Calculated properties

PBEsol ΔSCF on r²SCAN+rVV10 geometries run on HfO2(-111) (monoclinic, hydroxylated, 2.3 terminal OH + 2.3 bridging OH + 2.3 H2O per nm²), Br atom (bonded to Hf of the surface; accepting 2 H bonds from O) of reacted HBr (split into Br (on Hf) and H (on O)), coverage = 0.76/nm2 (remark: not checked against measurements; other products may be lower) finished: Br 3d5/2 XPS chemical shift referenced to the Br atom bonded to H in the free HBr molecule = -3.98 eV
r²SCAN+rVV10 run on polar Pca2₁ phase of Hf0.5Zr0.5O2 with 12.5 cat.% Tb and compensating vacancies on 3.12% of O sites, fully relaxed, one Hf14Zr14Tb4O62 SQS, uniform shift-across (SA) switching path through Pbcm, O passing through the cation planes (remark: this method missed its lab check; real films switch at far lower fields) finished: intrinsic coercive field from the maximum slope of the switching path, forward = 20.8 MV/cm, intrinsic coercive field from max. dE/dP along the path, backward switching = 28.9 MV/cm
HISS run on C interstitial near the nitrided SiO2/4H-SiC interface on the polar faces, 5.6 Å into the amorphous SiO2 from interface 1, the Si face, (0001), of 4H-SiC against nitrided SiO2, bonded to 1 O + 1 Si at charge +2, bonded to 1 O + 2 Si at charge -1, Fermi level at the VBM of 4H-SiC, against graphite (remark: one site in one model; includes a wider rearrangement of the stack; not checked against measurements) finished: E^f (q = +1) = 4.52 eV, E^f (q = 0) = 4.55 eV, E^f (q = -1) = 7.99 eV
PBE0-D3(BJ)/SMD//B3LYP-D4 run on SiF3-SiF3 as a silicon cluster model, Si-Si bond oxidized by H2O2(aq), extra explicit H2O: 3, etchant: 1 mol/L, reaction type: multistep oxidation (remark: this method missed its lab check; no saddle was found, so a constrained structure stands in for it) finished: free energy of the sixth transition state (Si-O bond breaking) relative to the isolated reactants at 25 °C = 7.0 kJ mol⁻¹
DFT-r2SCAN run on rhombohedral LaAlO3 (space group R-3c), Mg on Al's site next to interstitial H, charge 0, C1 symmetry, local vibrational mode: the 2nd highest of 4, a bend or wag of H across its bond to O (remark: may depend on the cell's size and k-points) finished: ν_harm = 1294 cm-1, harmonic frequency with the defect's H replaced by D = 940 cm-1
DFT-HSE06 run on threefold-coordinated Si with back bonds to one Ge, one O and one Si near the interface of HfO2/SiO2 on Si-strained Si0.75Ge0.25(001), 0.6 Å into the Si0.75Ge0.25 from interface 1, the upper (001) face of Si0.75Ge0.25 against SiO2, total charge 0, reaction: Si• + H2O → Si-OH + H (remark: one path at one site in one model; the released atom ends up bonded, not free; an end point may not be fully relaxed; not checked against measurements) finished: transition-state energy relative to the isolated neutral dangling bond and gas-phase H2O = 0.53 eV
DFT-r2SCAN run on β-Ga2O3 (space group C2/m), C on O's site next to Sn on Ga's site, charge +1, on the O site with 3 Ga at 1.84 to 1.94 Å and the Ga site with 6 O at 1.94 to 2.07 Å finished: net Bader charge of one oxygen atom located 2.1 Å from the centre of the defect = -1.15 e, O Bader charge (mean of 2 atoms, 2.3 Å from defect centre) = -1.31 e, Ga Bader charge (mean of 2 atoms, 2.5 Å from defect centre) = 1.73 e, O Bader charge (mean of 2 atoms, 2.5 Å from defect centre) = -1.29 e, Ga Bader charge (mean of 2 atoms, 3.0 Å from defect centre) = 1.89 e, net Bader charge of one oxygen atom located 3.0 Å from the centre of the defect = -1.30 e
binary-encounter-Bethe (BEB) theory on Hartree-Fock orbitals with an ωB97M-V threshold run on gaseous V(NtBu)F3, name: (tert-butylimido)trifluorovanadium (remark: not checked against measurements; its ionization threshold is unsure) finished: Maxwellian EII rate coefficient at kT_e = 2 eV = 1.4e-16 m³/s, Maxwellian EII rate coefficient at kT_e = 3 eV = 1.5e-15 m³/s, Maxwellian EII rate coefficient at kT_e = 5 eV = 1.3e-14 m³/s, Maxwellian EII rate coefficient at kT_e = 10 eV = 8.5e-14 m³/s
PBEsol on r²SCAN geometries run on Nb_Ti substitutional defect in amorphous TiSi, avg. over sites (remark: not checked against measurements; a learned potential made the glass; sites were chosen for an easy hop of the host's atom) finished: defect-pair binding energy with a neighbouring V_Ti (positive: attractive, negative: repulsive) = 0.03 eV, migration barrier into a neighboring Ti vacancy = 1.14 eV, ΔQ relative to Ti self-diffusion (ΔEm − Eb, vacancy mechanism, Eb > 0 for attraction) = 0.22 eV
r²SCAN+rVV10 run on Al/W co-substituted Hf0.5Zr0.5O2 (monoclinic, P21/c) with cation fractions of 12.5% and 6.25%, respectively, zero stress, one Hf13Zr13Al4W2O64 special quasirandom structure (SQS) finished: mean Al bond length = 1.906 Å
DFT-r2SCAN run on amorphous indium gallium zinc oxide with an atomic ratio of In:Ga:Zn = 1:3:2, O atom (bonded to 2 Ga and 2 Zn; 3.80 Å from the defect) at an O vacancy with one H 2.5 Å away (charge -1; as H on metal; the missing O was bonded to 2 In, 1 Ga and 1 Zn; the metals nearest to the vacant site are In at 1.8 Å, In at 1.9 Å, Ga at 2.3 Å, Zn at 2.5 Å and Zn at 3.7 Å) (remark: not checked against measurements; a learned potential made the glass; metals trap two of the electrons, and in HSE06 such forms are almost never as stable as charge +1; without the cell's charged background, about 0.2 eV higher per unit of positive charge; with the core hole its sign may differ) finished: O 1s binding energy shift without final-state effects, relative to the O average in the defect-free film = 0.42 eV, initial-state O 1s core-level binding energy shift relative to the same atom in the defect-free structure = 0.14 eV
HSE06-D3(BJ)//r²SCAN+rVV10 run on (110) face of rutile SnO2 without adsorbates, reaction Sn* + GeCl4(g) → [1 Ge in Sn's place]* + SnCl4(g) at a top Sn atom (originally bonded to 5 O), cell area 1.29 nm² (remark: not checked against measurements; sensitive to the slab's thickness) finished: conversion energy ΔE_conv = 0.40 eV
r²SCAN+rVV10//rev-vdW-DF2 run on H2O(a) → OH(a) + H(a) on Ru(10-15) precovered with 1.2 2,3-dimethylbutadiene/nm², 1.69 nm² cell, dmbd: 2,3-dimethylbutadiene (remark: the same calculation in rev-vdW-DF2 missed its lab check on clean surfaces' barriers; the clean surface's cell may differ in width) finished: transition-state destabilisation relative to the clean surface, both energies referenced to the gas (positive = less stable) = 0.00 eV
DFT-r2SCAN run on interfacial As at coincident Mo(001)/TiN(001), preferred site, area per solute 0.79 nm², surface cell ratio 8:9, relative rotation 45°, residual TiN strain -0.7% / -0.7% (remark: an idealized interface, with no sites tried inside the TiN) finished: nearest Ti neighbour distance from the As solute = 2.63 Å, nearest Mo neighbour distance from the As solute = 2.65 Å, nearest N neighbour distance from the As solute = 3.48 Å, net Bader charge of the As solute = -1.13 e, V_Voronoi of the As solute = 15.2 Å³
DFT-r2SCAN run on amorphous indium gallium zinc oxide with an atomic ratio of In:Ga:Zn = 5:1:3, O atom (bonded to 1 In and 3 Zn; 2.63 Å from the defect) at interstitial H (charge -1; as H on metal; nearest metals In at 1.8 Å, In at 2.0 Å, Zn at 2.5 Å, Zn at 2.7 Å and In at 2.9 Å) (remark: such values missed their lab check; a learned potential made the glass; usually not the lowest form at this charge) finished: C_Q (e²qQ/h) of ¹⁷O = 2.82 MHz, electric field gradient asymmetry parameter = 0.22
r²SCAN molecular dynamics run on bare Si(100), with buckled dimers (p(2×2)), one impact of a neutral 25 eV Ar atom, incident at 55° from the normal, on a line that passes 0.80 Å from Si at the top and 1.31 Å from Si 1.4 Å below the top, slab at 0 K, depths below the host's highest atom, negative above it (remark: one trajectory, not a mean) finished: depth of the incident particle at 43.6 fs = -1.01 Å, depth of the incident particle at 72.8 fs = -1.25 Å, depth of the incident particle at 102.1 fs = -1.89 Å, depth of the incident particle at 131 fs = -2.68 Å, depth of the incident particle at 160.1 fs = -3.59 Å
RPBE//rev-vdW-DF2 run on reaction H2* + O* → OH* + H* on Al/Ru-terminated RuAl(110) (remark: DFT didn't follow the whole path) finished: activation energy Ea (reference: reactants adsorbed separately) = 1.37 eV
r²SCAN+rVV10 run on (0001) slab in vacuum with 6 cation layers cleaved from bulk wurtzite ZnO (space group P6_3mc), OH⁻/H⁺ adsorbed on the positive/negative polar surface, 2 of each per 2×2 supercell of area 36 Å² (remark: not checked against measurements) finished: ratio of mid-film to bulk polar displacement along the bulk polar direction = 103 %, magnitude of the in-plane relative cation–anion displacement in the middle of the slab = 0.002 Å, relative cation–anion displacement at the centre of the film (positive for cations shifted towards the positive surface) = 0.641 Å
DFT-HSE06 run on baddeleyite (zirconia), substitutional silicon on the zirconium site paired with an oxygen self-interstitial (Si_Zr–O_i), charge -1, spin 1/2, about C1 symmetry, nucleus: O with 3 Zr at 2.09 to 2.15 Å, 2.66 Å from the atom with the most spin (remark: this charge is never the stable one) finished: p-projected spin magnetization within the atom's PAW sphere = 0.011 electrons
DFT-HSE06 run on hexagonal La2O3 (space group P-3m1), F on O's site next to a vacancy of O, charge -1, spin 1, on the O site with 6 La at a mean 2.73 Å and the O site with 4 La at a mean 2.39 Å, about Cs symmetry, nucleus: La with 6 O at 2.41 to 3.04 Å, with the most spin (remark: hardly checked against measurements for such a metal; the orbital term is left out, and may be large; the isotropic part lacks core polarization) finished: smallest-magnitude principal value of the ¹³⁹La hyperfine tensor = 139 MHz, middle eigenvalue of the ¹³⁹La hyperfine interaction tensor (ordered by absolute value) = 146 MHz, lanthanum-139 principal hyperfine constant Azz (largest in magnitude) = 162 MHz
DFT-r2SCAN run on vacant O site near the interface of orthorhombic-phase HfO2(100) on amorphous Al2O3, interface 2, depth 1.9 Å into a-Al2O3, 3 aluminum neighbors (remark: one site in one model; not converged with the cell's size; a lower structure may be missing; the same calculation in HSE06 missed its lab check) finished: position of the +2/0 level above the valence-band top of orthorhombic HfO2 = 2.94 eV
DFT-r2SCAN run on amorphous indium gallium zinc oxide with an atomic ratio of In:Ga:Zn = 4:1:1, O atom (bonded to 4 In; 2.90 Å from the defect) at an O vacancy holding one H (charge -1; as H on metal; the missing O was bonded to 4 In; nearest metals In at 1.6 Å, In at 2.0 Å, In at 2.3 Å, In at 2.7 Å and In at 3.8 Å) (remark: not checked against measurements; a learned potential made the glass; it may ionize in a larger cell; metals trap two of the electrons, and in HSE06 such forms are almost never as stable as charge +1; without the cell's charged background, about 0.2 eV higher per unit of positive charge; with the core hole its sign may differ) finished: O 1s binding energy shift without final-state effects, relative to the O average in the defect-free film = 0.19 eV, initial-state O 1s core-level binding energy shift relative to the same atom in the defect-free structure = 0.13 eV
r²SCAN-D4//ωB97X-D3(BJ) run on gas-phase ion-pair formation e⁻ + Ti(SiH3)(NMe2)3 → Ti(NMe2)3⁺ + SiH3⁻ + e⁻ (remark: not checked against measurements) finished: thermochemical onset at 0 K = 6.59 eV
r²SCAN with HSE06 band edges run on quartz-type germanium dioxide, substitutional bromine on the oxygen site (Br_O) (remark: an unsure finite-size correction; the carriers may be the host's own; a charge may not be stable; the host's gap may be too narrow; this method missed its lab check) finished: E(+3/+1) - E_VBM = 0.69 eV, E_CBM - E(+3/+1) = 4.80 eV